Computed values

- cubic Laves phase Co₂Ti: PBEsol lattice parameter a 6.553 Å; vs observed: a = 6.716 Å (Co2Ti(c), cubic)
- SiGe2N4 (P21/m): r2SCAN lattice parameter a 7.877 Å, b lattice parameter 3.020 Å, lattice constant c 7.900 Å, mass per unit volume 4.660 g/cc, average nearest-neighbor distance ⟨d_NN⟩ 1.774 Å, lattice angle β of the conventional cell 119.6 deg